Simulation summary

compound; system; method; remark; result
amorphous InGaZnO4 (cooled at 3 K/ps); O atom (bonded to 1 In and 3 Zn at 1.92 to 2.15 Å), defect-free, quenched sample 8; HSE06 on r²SCAN geometries; "such values missed their lab check; a learned potential made the glass"; ¹⁷O quadrupolar coupling constant C_Q 1.06 MHz
amorphous oxide of In and Ga in the atomic ratio 1:5; "O atom (bonded to 1 In and 3 Ga; 2.67 Å from the defect) at an O vacancy holding one H (charge -1; as H on metal; the missing O was bonded to 3 Ga; nearest metals Ga at 1.6 Å, In at 1.8 Å, Ga at 2.1 Å, Ga at 3.1 Å and Ga at 3.4 Å)"; HSE06 on r²SCAN geometries; "such values missed their lab check; a learned potential made the glass; metals trap two of the electrons, and in HSE06 such forms are almost never as stable as charge +1"; ¹⁷O quadrupolar coupling constant C_Q 2.32 MHz
amorphous In-Ga oxide (In:Ga = 3:1); O atom (bonded to 2 In and 1 Ga at 1.84 to 2.18 Å), defect-free, quenched sample 3; r²SCAN; "such values missed their lab check; a learned potential made the glass"; "¹⁷O quadrupolar coupling constant C_Q 4.59 MHz; electric-field-gradient (EFG) asymmetry η 0.11"
amorphous In-Ga-Zn-O (In:Ga:Zn = 4:2:3); "O atom (bonded to 1 In and 1 Ga; to 2 In and 1 Ga without the defect; 3.20 Å from the defect) at an O vacancy (charge 0; the missing O was bonded to 1 In and 2 Ga; nearest metals Ga at 1.5 Å, In at 1.7 Å, Ga at 2.9 Å, In at 3.0 Å and Zn at 3.2 Å)"; HSE06 on r²SCAN geometries; "such values missed their lab check; a learned potential made the glass"; ¹⁷O quadrupolar coupling constant C_Q 5.39 MHz
amorphous In-Ga-Zn-O (In:Ga:Zn = 1:1:2); "O atom (bonded to 4 Zn; 3.57 Å from the defect) at an O vacancy holding one H (charge -1; as H on metal; the missing O was bonded to 1 In, 1 Ga and 2 Zn; nearest metals In at 1.7 Å, In at 2.1 Å, Zn at 2.2 Å, Ga at 2.7 Å and Zn at 3.2 Å)"; HSE06 on r²SCAN geometries; "such values missed their lab check; a learned potential made the glass; metals trap two of the electrons, and in HSE06 such forms are almost never as stable as charge +1; includes a lasting rearrangement of the glass"; ¹⁷O quadrupolar coupling constant C_Q 5.56 MHz
amorphous In-Ga-Zn oxide (In:Ga:Zn = 3:1:1); "O atom (bonded to 3 In and 1 Ga; 3.33 Å from the defect) at an O vacancy holding one H (charge -1; as H on metal; the missing O was bonded to 2 In and 2 Zn; nearest metals Ga at 1.6 Å, In at 1.6 Å, Zn at 2.1 Å, Ga at 3.2 Å and Zn at 3.4 Å)"; LAK on r²SCAN geometries; "such values missed their lab check; a learned potential made the glass; it may ionize in a larger cell; metals trap two of the electrons, and in HSE06 such forms are almost never as stable as charge +1"; ¹⁷O quadrupolar coupling constant C_Q -2.68 MHz
amorphous In-Ga-Zn-O (In:Ga:Zn = 1:3:2); "O atom (bonded to 1 In, 1 Ga and 2 Zn; 3.17 Å from the defect) at interstitial H (charge +1; as a hydroxyl; nearest metals Zn at 2.4 Å, In at 2.4 Å, Zn at 2.5 Å, Zn at 2.7 Å and Zn at 2.7 Å)"; r²SCAN; "such values missed their lab check; a learned potential made the glass"; "¹⁷O quadrupolar coupling constant C_Q -3.84 MHz; electric-field-gradient (EFG) asymmetry η 0.86"
amorphous In-Ga-Zn oxide (In:Ga:Zn = 3:1:2); "O atom (bonded to 3 In and 1 Zn; 2.68 Å from the defect) at an O vacancy holding one H (charge +1; as H on metal; the missing O was bonded to 2 In and 2 Zn; nearest metals Zn at 1.8 Å, In at 2.1 Å, In at 2.5 Å, Zn at 2.6 Å and In at 3.1 Å)"; r²SCAN; "such values missed their lab check; a learned potential made the glass"; "¹⁷O quadrupolar coupling constant C_Q -2.50 MHz; electric-field-gradient (EFG) asymmetry η 0.32"
amorphous oxide of In and Zn in the atomic ratio 1:3; O atom (bonded to 1 In and 3 Zn at 1.88 to 2.19 Å), melt-quench model no. 4, without defects; r²SCAN; "such values missed their lab check; a learned potential made the glass"; "¹⁷O quadrupolar coupling constant C_Q 2.91 MHz; electric-field-gradient (EFG) asymmetry η 0.33"
amorphous oxide of In and Ga in the atomic ratio 1:2; "O atom (bonded to 2 In and 2 Ga; 2.80 Å from the defect) at interstitial H (charge +1; as a hydroxyl; nearest metals Ga at 2.4 Å, Ga at 2.5 Å, In at 2.6 Å, In at 2.9 Å and In at 3.1 Å)"; LAK on r²SCAN geometries; "such values missed their lab check; a learned potential made the glass"; ¹⁷O quadrupolar coupling constant C_Q -0.93 MHz
amorphous In-Ga-Zn-O (In:Ga:Zn = 1:1:4); O atom (bonded to 1 In, 2 Ga and 1 Zn at 1.91 to 2.31 Å), melt-quench model no. 2, without defects; LAK on r²SCAN geometries; "such values missed their lab check; a learned potential made the glass"; ¹⁷O quadrupolar coupling constant C_Q -2.59 MHz
amorphous oxide of In and Zn in the atomic ratio 5:1; "O atom (bonded to 3 In; 1.67 Å from the defect) at interstitial H (charge -1; as a hydroxyl; nearest metals In at 2.4 Å, In at 2.6 Å, In at 2.6 Å, In at 2.9 Å and In at 3.0 Å)"; HSE06 on r²SCAN geometries; "such values missed their lab check; a learned potential made the glass; it may ionize in a larger cell; metals trap two of the electrons, and in HSE06 such forms are almost never as stable as charge +1; includes a lasting rearrangement of the glass"; ¹⁷O quadrupolar coupling constant C_Q -2.57 MHz
non-crystalline In₂O₃; O atom (bonded to 3 In at 2.11 to 2.13 Å), melt-quench model no. 3, without defects; LAK on r²SCAN geometries; "such values missed their lab check; a learned potential made the glass"; ¹⁷O quadrupolar coupling constant C_Q 2.39 MHz
amorphous In-Ga-Zn-O (In:Ga:Zn = 2:1:2); O atom (bonded to 2 Ga and 2 Zn at 1.83 to 2.24 Å), melt-quench model no. 3, without defects; r²SCAN; "such values missed their lab check; a learned potential made the glass"; "¹⁷O quadrupolar coupling constant C_Q 4.70 MHz; electric-field-gradient (EFG) asymmetry η 0.68"
amorphous oxide of In and Zn in the atomic ratio 1:1; O atom (bonded to 3 In and 1 Zn at 1.90 to 2.21 Å), melt-quench model no. 4, without defects; HSE06 on r²SCAN geometries; "such values missed their lab check; a learned potential made the glass"; ¹⁷O quadrupolar coupling constant C_Q -1.61 MHz
non-crystalline Ga₂O₃; "O atom (bonded to 3 Ga; to 4 Ga without the defect; 2.68 Å from the defect) at interstitial H (charge -1; as a hydroxyl; nearest metals Ga at 2.4 Å, Ga at 2.5 Å, Ga at 2.5 Å, Ga at 2.6 Å and Ga at 2.7 Å)"; r²SCAN; "such values missed their lab check; a learned potential made the glass; metals trap two of the electrons, and in HSE06 such forms are almost never as stable as charge +1; includes a lasting rearrangement of the glass"; "¹⁷O quadrupolar coupling constant C_Q 4.53 MHz; electric-field-gradient (EFG) asymmetry η 0.62"